Within LDA on r2SCAN+rVV10 geometries, a free-standing (100) film of 6 cation layers cut from polar orthorhombic (Pca21) Hf0.5Zr0.5O2 (polar axis c, Hf and Zr in alternate planes, 1×2 cell, bare, doped with 1 Ge for Hf per 51 Å² cell, dopants in the middle layers) (remark: not checked against measurements; includes the doped film's leaving its phase) is found to have an E<sub>sol</sub> (from rutile GeO<sub>2</sub>, releasing m-HfO<sub>2</sub>) of 0.022 eV per Ge.